An O atom (bonded to 3 Ga; 3.35 Å from the defect) at an O vacancy holding one H (charge -1; as H on metal; the missing O was bonded to 3 Ga; nearest metals Ga at 1.7 Å, Ga at 1.8 Å, Ga at 2.5 Å, Ga at 3.0 Å and Ga at 3.7 Å) in Ga2O3 (amorphous) was studied in r2SCAN meta-GGA (remark: such values missed their lab check; a learned potential made the glass; metals trap two of the electrons, and in HSE06 such forms are almost never as stable as charge +1), where its ¹⁷O quadrupolar coupling constant C_Q equals 5.88 MHz and its electric field gradient asymmetry parameter equals 0.37.

Within transition-state theory on RPBE with r2SCAN+rVV10's prefactor, a single Ru adatom on Cu(111) with Zn in a quarter of its top layer (remark: not checked against measurements; the added element's arrangement is assumed; only a scale, as the barrier is under 3 kT) is found to have a hop frequency per pathway in the easiest direction at 400 °C of 1.1e+11 s⁻¹.

Within r2SCAN meta-GGA, Sc-site Ru at the [001] symmetric tilt Σ5 (210) boundary in the L1₂ intermetallic Al3Sc (1 solute atom per 1.12 nm²) (remark: not checked against measurements) is found to have a Rice-Wang strengthening energy per solute atom (positive = strengthening, negative = embrittling), solute in its most stable site on either fracture surface of -0.51 eV, a ΔW_sep per unit area with the solute on its preferred fracture surface, at the most stable site of -0.07 J/m² and an E(solute at its most stable site on either fracture surface) − E(solute substituted in bulk Al3Sc) of -1.24 eV.

A Ge atom (bonded to 1 H at 1.53 Å, 1 O at 1.78 Å and 2 Ge at 2.44 to 2.45 Å; 0.7 Å into the Ge from the interface) in a stack of Ge(001)–SiO2 interface was studied in HSE06 hybrid DFT (remark: one small model of the interface), where its ground-state intrinsic atomic orbital (IAO) charge on the germanium atom equals 0.61 e.